DFT results

| Formula | Space group | Case | Method | r²SCAN adsorption energy E_ads of molecularly adsorbed NH3 [eV] |
|---|---|---|---|---|
| BaCuSi (201) surface | P213 | - | DFT (r2SCAN) | -0.74 |
| Ba3ZnO (100) surface | I4/mcm | - | DFT (r2SCAN) | -0.55 |
| Sc2CSe (10-12) surface | P63/mmc | - | DFT (r2SCAN) | -1.38 |
| Sr5CuIn2 | Ima2 | (211) surface | DFT (r2SCAN) | -0.77 |
| BaAlGe (10-11) surface | P-6m2 | - | DFT (r2SCAN) | -0.67 |
| Y4GaTe3 (010) surface | Cmcm | - | DFT (r2SCAN) | -0.83 |
| YGeO | P4/nmm | (101) surface | DFT (r2SCAN) | -0.87 |
| Sc5AsSe4 (010) surface | Immm | - | DFT (r2SCAN) | -0.99 |